crystal & space group & functional & result \\
\hline
sodium hafnium nitride (NaHf2N3) & P6_3/mmc, No. 194 & r2SCAN meta-GGA & V/N 13.0 Å³/atom \\
Sc2AsP & R-3m, No. 166 & r2SCAN meta-GGA & ρ_calc 4.14 g/cm³; decomposition energy (negative if stable) 3 meV per atom; cohesive energy E_c 5.22 eV atom⁻¹; density of states at the Fermi level 0.11 per eV per atom \\
AuSbP2 & I-42d, No. 122 & r2SCAN meta-GGA & net spin moment 0.00 Bohr magnetons per atom \\
titanium technetium oxide (Ti7TcO16) & P2_1/m, No. 11 & r2SCAN meta-GGA & heat of formation -3.10 eV atom⁻¹ \\
RbCuGaSb2O8 & P4_2/m, No. 84 & r2SCAN meta-GGA & heat of formation -1.59 eV atom⁻¹ \\
ScGa3O6 & R3 & r2SCAN meta-GGA & net spin moment 0.00 Bohr magnetons per atom \\
BaAg2SiSe4 & I-42m, No. 121 & a fit to the RPA's screening (on r2SCAN's bands) & screening wavenumber 1.24 Å⁻¹ \\
TiO3H4F2 & P-1 & HSE06 hybrid DFT & computed minimum direct band gap 4.65 eV \\
NaBiSiO5 & P-1 & r2SCAN meta-GGA & ρ_calc 5.54 g/cm³; decomposition energy (negative if stable) 43 meV per atom; cohesive energy E_c 4.70 eV atom⁻¹ \\
LiC32O4N2H33 & P1, No. 1 & r2SCAN+D4 & V/N 8.4 Å³/atom \\
cesium lithium antimonide (CsLi2Sb) & R-3m, No. 166 & r2SCAN+rVV10 & relative area of the most exposed facet family in the Wulff construction 71 %; flatness of the minimum-surface-energy crystal shape 4.88; degree of elongation of the equilibrium particle shape 1; E_f of a 5 nm nanoparticle -0.575 eV atom⁻¹ \\
RbNaHo2O4 & P-6m2 & DFT (PBEsol) & heat of formation -2.77 eV atom⁻¹ \\